Calculated properties

Calculations on CdPbS2 (P4/mmm) (at 4 GPa) with LDA (remark: without LO-TO splitting) yield a top optical phonon of 243 cm-1.
Calculations on a free-standing 2D crystal of SbScSe2Te with HSE06 yield a calculated smallest direct gap of 1.039 eV.
With PET-OMat-S+D3(BJ) (machine-learned potential), we obtain for perovskite CdO3Sn (+0.75% [010] uniaxial strain) an energy relative to the unstrained cell of 0.451 meV/atom and a uniaxial stress, positive in tension of 1.500 GPa.
Calculations on NbReW2 (P4mm, #99) with PBEsol yield a density of states within about 0.2 eV of the Fermi level of 0.497 states/eV per atom, a shear modulus (Hill average) of 138.9 GPa, a Young's modulus (Hill average) of 361.6 GPa, an elastic constant C11 of 506.1 GPa, an elastic constant C12 of 209.6 GPa and an elastic constant C13 of 200.9 GPa.